A Bi(Hf) center in hafnon (HfSiO4) (charge 0, spin 1/2, about D2d symmetry, nucleus: Bi with 8 O at 2.21 to 2.35 Å, part of the defect and with the most spin) was studied in DFT-HSE06 (remark: the isotropic part lacks core polarization), where its isotropic ²⁰⁹Bi hyperfine coupling a equals 35534 MHz and its axial ²⁰⁹Bi hyperfine coupling b (A∥ = a + 2b) equals 7.98 MHz. A Bi(Y) center in cubic Y2O3 (space group #206) (charge +1, spin 1/2, on the Y site with 6 O at a mean 2.28 Å, about S6 symmetry, nucleus: Bi with 6 O at 2.25 to 2.26 Å, part of the defect and with the most spin) was studied in r²SCAN on HSE06 geometries (remark: this charge is never the stable one; the isotropic part lacks core polarization), where its isotropic ²⁰⁹Bi hyperfine coupling a equals 25650 MHz and its axial ²⁰⁹Bi hyperfine coupling b (A∥ = a + 2b) equals 2.91 MHz.